Calculated properties

| crystal | space group | system | method | remark | result | measured |
|---|---|---|---|---|---|---|
| Br1 Cl1 Cs2 | P4/mmm | (001) plane strained biaxially by -1.5% | DFT-r2SCAN | - | hole mass (harmonic mean over directions) 1.212 m_e; energy relative to the unstrained cell 2.354 meV/atom; mean in-plane stress, positive in tension -0.582 GPa | - |
| PbMgSSe | P-6m2 | - | MS2 | - | hole mass (harmonic mean over directions) 0.560 m_e | - |
| Al2 La1 Lu1 O6 | I-42m | (001) plane strained biaxially by -1% | PBE+D4 | - | mean electron mass 0.65 m_e | - |
| Cd1 Hg1 S1 Se1 | P3m1 | - | MACE-MPA-0 (machine-learned potential) | without LO-TO splitting | top optical phonon 236 cm-1 | - |
| Bi1 Sb3 Se6 | - | two-dimensional crystal | DFT-PBE | - | mean distance to the nearest neighbour 2.816 Å; height between the outermost atoms 6.970 Å; lattice constant a 4.085 Å; lattice constant b 7.108 Å; mean distance from the Se site to its first shell of neighbours 2.937 Å | - |
| Sc5GaN6 | P2/m | - | PET-MAD-S 1.6 (machine-learned potential) | - | bulk modulus 204 GPa | - |
| Hf3P2Se2S | Amm2 | at 3 GPa | DFT-PBE | - | lattice constant a 3.481 Å; lattice constant b 12.49 Å; lattice constant c 7.267 Å; density 8.280 g/cm³; mean distance to the nearest neighbour 2.572 Å; shortest distance from Se to its first shell of neighbours 2.574 Å | - |
| 4H-zinc sulfide | - | (0001) plane strained biaxially by +1.6% | HSE03 | - | theoretical band gap 3.14 eV | unstrained ZnS (4H, P63mc): band gap 3.85 eV |
| Cd1 Mg2 Te5 Zn2 | Imm2 | (010) plane strained biaxially by -1.5% | PET-MAD-S 1.6+D3(BJ) (machine-learned potential) | - | energy relative to the unstrained cell 3.447 meV/atom; mean in-plane stress, positive in tension -1.167 GPa | - |
| beta-silicon nitride | P6_3/m | (0001) plane strained biaxially by -2.4% | MACE-MPA-0 (machine-learned potential) | - | energy relative to the unstrained cell 20.60 meV/atom; mean in-plane stress, positive in tension -13.17 GPa | - |
| Y3TiO6 | P-62m | +1% biaxial strain in the (0001) plane | HSE03 | - | theoretical band gap 0.00 eV | - |
| rock-salt hafnium nitride | - | - | MACE-MPA-0 (machine-learned potential) | without LO-TO splitting | top optical phonon 397 cm-1 | - |
| O3 Sc1 Y1 | R-3 | - | DFT (LDA) | - | shear modulus (Hill average) 72.56 GPa; Young's modulus (Hill average) 191.2 GPa; elastic constant C11 304.0 GPa; elastic constant C12 158.5 GPa; elastic constant C13 113.6 GPa | - |
| Fe | Fm-3m | - | DFT-PBEsol | doubtful | density of states within about 0.2 eV of the Fermi level 1.626 states/eV per atom; mean Fermi velocity 3.751 10⁵ m/s; shear modulus (Hill average) 192.0 GPa; Young's modulus (Hill average) 480.0 GPa; elastic constant C11 473.4 GPa; elastic constant C12 243.5 GPa | Fe (Im-3m): shear modulus 80 GPa (average value for common material), Young's modulus 211.4 GPa (293 K, soft iron) |
| Mg7V | I4/mmm | -1.2% biaxial strain in the (110) plane | DFT-PBE | - | net moment 0.00 μB/atom | - |
| C1 Hg1 O1 Sn1 | R3m | - | SevenNet-l3i5 (machine-learned potential) | - | energy of formation 0.11 eV/atom | - |